ordered W₀.₅Mo₀.₅S₂ (space group #59) | HSE06+D3 | ΔE relative to the P6̄m2 ordered structure (0% unlike pairs): -3.368 meV/atom
Ag1 Au1 Cs2 S2 (space group #51) | PET-MAD-S 1.6 (machine-learned potential) | ΔE relative to the P6̄m2 ordered structure (0% unlike pairs): 2.264 meV/atom